| crystal | symmetry | theory | result |
|---|---|---|---|
| triclinic MnTiV₂O₆ | P1 | r2SCAN+U | DOS effective mass m_d* of the conduction band 5.7 mₑ; conduction band effective density of states N_c at room temperature 3.4e+20 cm⁻³; gap to the next-higher conduction band in the same spin channel 0.30 eV; absolute energy difference between the majority- and minority-spin conduction band edges 0.60 eV; hole mass 6.5 mₑ; density of states effective mass of holes 5.7 mₑ |
| tetragonal AgAu₁₄Al | P4/mmm | r2SCAN | position of the reflectivity dip 490 nm; dip reflectivity R_dip 40 % |
| orthorhombic K₂Am₂Ti₃O₁₀ | Fmm2 | r2SCAN | volume 13 Å3/atom |
| rhombohedral SrNb₂V₂O₁₁ | R3̄m | r2SCAN | energy above the hull (EAH) 5 meV atom⁻¹; cohesion energy 6.32 eV/atom; D_calc 3.82 g cm⁻³ |
| monoclinic PbZrO₃ | P2₁/c | r2SCAN + spin-orbit coupling | spin splitting of the valence band 0.00 meV; spin-splitting parameter α of the valence band 0.00 eV Å; magnitude of the conduction-band spin splitting 0.00 meV; CB spin-splitting coefficient α 0.00 eV Å |
| monoclinic AuGeTe₄ | C2/m | r2SCAN+rVV10 | unscreened Drude plasma frequency ħω_p 6.67 eV; minimum unscreened ħω_p over polarizations 4.76 eV; energy of the lowest-lying plasmon 16.65 eV; localised surface plasmon Q factor (−ε_1/ε_2) for 633 nm light 1.6; solar absorptance at zero transmittance 20 %; light transmittance τ_v of a 10 nm layer 24 % |
| cubic LiMoRuGa | F4̄3m | r2SCAN | volume 14 Å3/atom |
| triclinic C₆H₈BaN₆O₈ | P1̄ | HSE06 | computed minimum direct band gap 6.07 eV; computed fundamental gap including spin–orbit effects 6.03 eV |
| ScRhIn | Cmcm | r2SCAN | mean atoms-in-molecules (AIM) basin volume for Sc 11.7 Å^3; mean atoms-in-molecules (AIM) basin volume for Rh 20.7 Å^3; mean atoms-in-molecules (AIM) basin volume for In 24.0 Å^3 |
| Ag2Au7Zn2 | P-1 | r2SCAN | Drude plasma frequency 6.45 eV; root-mean-square Fermi velocity 10.1 ×10⁵ m/s; product of resistivity and mean free path 12.6 ×10⁻¹⁶ Ω m²; lowest plasma frequency ω_p 5.87 eV; maximum plasma energy ħω_p 6.96 eV; figure of merit ρλ along the optimal transport axis 10.7 ×10⁻¹⁶ Ω m² |
| monoclinic TaPtTe₂ | P2₁/c | r2SCAN+rVV10 | E_f -0.4 eV/atom |
| orthorhombic Sn₂SbSe₄ | Fdd2 | r2SCAN+rVV10 | E_f -0.3 eV/atom |